Computed values

Task: estimate the v2-sregTM result for a slab model of the (010) surface of CaO₃ (calcium oxide) (approx. thickness 9 Å, S instead of the outermost O).
Answer: ionization energy 6.2 eV

Q: What does r²SCAN+D3(BJ) give for a nanosheet of BiNO₄ (space group Aem2) (number of layers: 1)?
A: The ionization energy is 8.6 eV.

Q: What does TPSS give for the Cd₂SeTe(100) surface (space group Pmn2₁) (8.9 Å thick layer)?
A: The ionization energy is 5.5 eV.

Task: estimate the HLE16 result for the CdSnAsSb(010) surface (space group Cc) (13.4 Å thick layer).
Answer: ionization energy 6.0 eV

Q: What does r2SCAN give for a slab model of the (010) surface of MgTe (magnesium telluride) (around 14 Å in thickness)?
A: The ionization energy is 6.1 eV.

Task: estimate the HSE06+D3 result for a nanosheet of Cu₂SnCl₆ (copper tin chloride) (space group R3̄) (N = 2 layers).
Answer: ionization energy 7.0 eV

Q: What does TASK give for a (110)-oriented surface of CdSn₃Te₄ (cadmium tin telluride) (space group P4/mmm) (6.2 Å thick layer)?
A: The ionization energy is 3.9 eV.

Q: What does HSE06 give for the Cs₂AgAuCl₂Br₄(100) surface (space group I4/mmm) (15.1 Å thick layer)?
A: The ionization energy is 6.8 eV.

Q: What does HSE06 give for the MoSi₂O₆(001) surface (space group C2/c) (7.3 Å thick layer)?
A: The ionization energy is 7.2 eV.

Task: estimate the HSE06 result for the Ga₃AlBAs₅(010) surface (space group Cm) (7.7 Å thick layer).
Answer: ionization energy 5.5 eV

Q: What does LDA give for a (112̄0)-oriented surface of CdHgS₂ (cadmium mercury sulfide) (space group R3m) (4.1 Å thick layer)?
A: The ionization energy is 5.7 eV.

Q: What does r2SCAN give for a nanosheet of Ga₆Te₄SeS (remark: doubtful)?
A: The ionization energy is 5.6 eV.

Task: estimate the r²SCAN+D3(BJ)-ATM result for a nanosheet of In₇GaSe₈ (indium gallium selenide) (remark: doubtful).
Answer: ionization energy 6.2 eV

Q: What does r2SCAN give for a (110)-oriented surface of FrK₂As (francium potassium arsenide) (space group Fm3̄m) (5.9 Å thick layer)?
A: The ionization energy is 1.8 eV.

Task: estimate the HSE06 result for a (101̄0)-oriented surface of Ba₂MgF₆ (barium magnesium fluoride) (space group P3̄m1) (14.9 Å thick layer).
Answer: ionization energy 7.2 eV

Q: What does r2SCAN give for the (100) surface of SrCaTi2O6 (space group I-42m) (10.8 Å film)?
A: The ionization energy is 6.5 eV.